Computed values

In3LuNi3Y2 in Amm2 by WC (remark: doubtful: it includes the strain energy of another functional's geometry) -> energy of mixing from YNiIn and LuNiIn in the P-62m structure 1.541 meV/atom